With HSE06 with spin–orbit coupling, we obtain for Ag2GeS3 [Cmc21] a Seebeck coefficient S of the undoped material at 900 K of -658 μV/K.
With r²SCAN, we obtain for YNi3Ga2 [P6/mmm] a superconducting transition temperature for μ* = 0.10 of 0.00 K and a superconducting transition temperature for μ* = 0.16 of 0.00 K.
Calculations on ZnPt5As [P4/mmm] with r²SCAN yield a total e–ph coupling constant of 0.39, a partial λ of the lowest three phonon branches relative to λ_tot of 41 %, a superconducting transition temperature of 0.13 K, an anisotropic Tc of 0.17 K, a Tc^McMillan of 0.16 K and a superconducting transition temperature from the Allen–Dynes formula of 0.16 K.
With r²SCAN, we obtain for tetragonal Mo5Si3 [I4/mcm] a SC gap of 0.20 meV, a relative variation of the superconducting energy gap Δ of 40 %, a London magnetic penetration depth of 70 nm, a SC coherence length (ξ) of 260 nm, a renormalized Sommerfeld coefficient γ0(1 + λep) of 13 mJ/(K² mol of formula units) and a N(EF) for both spins of 0.48 per eV per atom.
With r2SCAN+rVV10 and r2SCAN, we obtain for InBi3Se6 [Cmc21] (remark: signs depend on the cell's orientation) a piezoelectric modulus d15 of -149 pC/N, a piezoelectric modulus d24 of 91.1 pC/N, a piezoelectric modulus d31 of -32.5 pC/N, a piezoelectric modulus d32 of -19.8 pC/N and a piezoelectric modulus d33 of 50.5 pC/N.
With r²SCAN, we obtain for K3TaO8 [I-42m] a K-projected mean phonon frequency of 124 cm⁻¹, a Ta-projected mean phonon frequency of 189 cm⁻¹ and an O-projected mean phonon frequency of 410 cm⁻¹.
Calculations on AgGa5S8 [P-42m] with r²SCAN yield a position of the strongest infrared absorption band of 296 cm⁻¹, an integrated molar absorption coefficient of the strongest IR band of 906 km/mol, an infrared intensity sum of 4112 km/mol and a highest polar LO phonon frequency of 396 cm⁻¹.
Calculations on orthorhombic perovskite GaYO3 with r²SCAN yield an ε∞ of 4.20, a lattice contribution to the static dielectric constant of 14.8, a refraction index of 2.05, a birefringence Δn of 0.031, an optical reflectivity at photon energies below Eg of 0.118 and an αe of 6.76 Å³ per formula unit.
With r²SCAN, we obtain for stannite-type SnZnCu2S4 a specific heat c at room temperature of 0.419 J/g·K.
Calculations on Ni4TiHf2Sb4 [I-42m] with r²SCAN (remark: signs depend on the cell's orientation) yield an electronic part of the linear electro-optic coefficient r41 of 1.33 pm/V and an electronic part of the linear electro-optic coefficient r63 of 1.29 pm/V.
With r²SCAN, we obtain for Sr3P6O6N8 [P-3] (temperature: 300 K) an upper cut-off frequency enclosing 50% of the integrated spectral thermal conductivity κ(ω) of 66 cm⁻¹ and an upper cut-off frequency enclosing 90% of the integrated spectral thermal conductivity κ(ω) of 521 cm⁻¹.
Calculations on p-type conduction in Ba3SeS2 [P-3m1] with HSE06 with spin–orbit coupling yield a S at carrier concentration 1e+18 cm⁻³ and T = 300 K of 529 μV/K, a S at carrier concentration 1e+19 cm⁻³ and T = 300 K of 337 μV/K, a S at carrier concentration 1e+20 cm⁻³ and T = 300 K of 174 μV/K and a S at carrier concentration 1e+21 cm⁻³ and T = 300 K of 89 μV/K.
Calculations on AlGaZnTe4 [I-4] with r2SCAN and r2SCAN+rVV10 yield a n (E ⊥ c) of 2.848 and a refractive index nc (E ∥ c) of 2.870.
Calculations on HfMnSr2O6 [I4/m] (temperature: 600 K) with r2SCAN+U yield a lattice contribution to the thermal conductivity of 2.3 W m-1 K-1, an isotopically pure lattice thermal conductivity of 2.3 W m-1 K-1, a lattice thermal conductivity at a grain size of 100 nm of 2.3 W m-1 K-1, a lattice contribution to the thermal diffusivity of 0.74 mm²/s, a volumetric heat capacity at constant volume of 3.16 MJ/(m³ K) and a heat-capacity-weighted anharmonic phonon linewidth as a percentage of frequency of 6.2.
Calculations on electron carriers in PbCuHo [P63mc] with r2SCAN with spin–orbit coupling (remark: The undoped crystal's own electrons and holes change the coefficient by 10 μV/K or more up to 10²¹ per cm³ at 300 K, up to 10²¹ at 600 K and up to 10²¹ at 900 K, and the second set's often at heavier doping and lower temperature too. Those values hang on the overlap, and on giving electrons and holes the same relaxation time. r2SCAN can close a real gap. In the DFT code and without spin-orbit coupling, HSE06 gives these bands no gap) yield a maximum power factor divided by relaxation time at room temperature of 2.0 ×10¹⁰ W/(m K² s), a maximum power factor divided by relaxation time at 600 K of 8.0 ×10¹⁰ W/(m K² s) and a maximum power factor divided by relaxation time at 900 K of 16 ×10¹⁰ W/(m K² s).
With r²SCAN, we obtain for Tb2Cu(SO4)2(TeO3)2 [P-1] a Tb-projected mean phonon frequency of 132 cm⁻¹, a Cu-projected mean phonon frequency of 206 cm⁻¹, a Te-projected mean phonon frequency of 186 cm⁻¹, a S-projected mean phonon frequency of 685 cm⁻¹ and an O-projected mean phonon frequency of 478 cm⁻¹.